Simulation summary

According to rev-vdW-DF2//r2SCAN+rVV10, the reaction Ru(acac)3 → Ru(acac)2* + acac* (Ru(acac)3 = tris(acetylacetonato)ruthenium) on bare Ru(0001) (1.57 nm² cell) (remark: r2SCAN+rVV10 missed its lab check on barriers; a higher saddle may lie on the way) has a transition-state energy (relative to the separated reactants) of -3.12 eV. At the optB88-vdW//r2SCAN+rVV10 level, the reaction Ru(tmm)(CO)3 → Ru(tmm)(CO)2* + CO (Ru(tmm)(CO)3 = tricarbonyl(trimethylenemethane)ruthenium) at a full inhibitor layer of butanethiol (bound by BuSH → C4H9S* + H*; 0.8 per nm²) on amorphous HfO2 with no terminating surface groups (slab cell with a surface area of 1.19 nm²) (remark: not checked against measurements; from a constrained structure, not a true saddle; one patch of a glass that a learned potential made) shows a transition-state energy (relative to the separated reactants) of 0.81 eV, an activation barrier (from the adsorbed state) of 2.03 eV and a shift of the transition-state energy by the inhibitor (inhibited less uninhibited surface, each at its best site) of 0.68 eV. At the r2SCAN+rVV10 level, the reaction Ru(tmm)(CO)3 → Ru(tmm)(CO)2* + CO* (Ru(tmm)(CO)3 = tricarbonyl(trimethylenemethane)ruthenium) at a full inhibitor layer of phenol (bound by phenol → C6H5O* + ½ H2; 5.6 per nm²) on clean TiN(100) surface (slab cell with a surface area of 1.78 nm²) (remark: not checked against measurements; a surface atom is drawn up, over an unknown barrier; from a constrained structure, not a true saddle) shows a transition-state energy (relative to the separated reactants) of 5.65 eV, an activation barrier (from the adsorbed state) of 6.06 eV and a shift of the transition-state energy by the inhibitor (inhibited less uninhibited surface, each at its best site) of 6.42 eV. According to r2SCAN+rVV10, the reaction Ru(EtCp)2 → C14H17Ru* + H* (by C-H scission, on the surface's metal atoms; Ru(EtCp)2 = bis(ethylcyclopentadienyl)ruthenium) at a full inhibitor layer of (dimethylamino)trimethylsilane (bound by SiMe3(NMe2) → SiC3H9* + C2H6N*; 1.2 per nm²), less one molecule per cell, on 0.50 ML O/W(110) in the (2×1) phase (3-fold hollow sites) (slab cell with a surface area of 1.70 nm²) (remark: not checked against measurements) has a transition-state energy (relative to the separated reactants) of -0.41 eV, an activation barrier (from the adsorbed state) of 0.75 eV, a shift of the transition-state energy by the inhibitor (inhibited less uninhibited surface, each at its best site) of 0.08 eV and a reaction energy (from the separated reactants to the adsorbed products) of -1.13 eV.